Computed values

wurtzite ZnO (space group P63mc), Li on Zn's site
functional: DD-RSH-CAM
remark: further charges may be stable
transition level ε(+/0) measured from the VBM: 0.67 eV
transition level ε(+/0) measured down from the CBM: 3.25 eV
transition level ε(0/-) measured from the VBM: 1.42 eV
transition level ε(0/-) measured down from the CBM: 2.50 eV
experimental value: ZnO (P63mc): defect level above the valence band 280 meV (for Li, acceptor, Zn site), defect level above the valence band 0.85 eV (for Li, acceptor, deeper of two states, EPR)

TaRuSb (space group F-43m), interstitial H
functional: HSE06
transition level ε(+/0) measured from the VBM: 1.29 eV
transition level ε(+/0) measured down from the CBM: 0.00 eV